DFT-r2SCAN gives hexagonal Sc6RhBi2 (#189) a log moment slope with log volume of 0.53 and a hydrostatic bulk modulus of 74.0 GPa.
DFT-r2SCAN gives the 189Os Mössbauer resonance in double perovskite Sr2InOsO6 an isomer shift against a source of ¹⁸⁹Ir (Os) of 0.01 mm/s.